Calculated properties

According to SevenNet-l3i5 (machine-learned potential), CaSiO₂S (P4mm) has an incompressibility of 117 GPa.
According to PET-OMat-S (machine-learned potential), Ta₂NbW₃C₃ (P3m1) has an incompressibility of 262 GPa.
At the DFT (PBEsol) level, BaLaZn₄ (P6/mmm) shows an incompressibility of 41 GPa.
At the DFT (PBEsol) level, ordered ZrSe₀.₅S₀.₅ (Imma) shows an incompressibility of 109 GPa.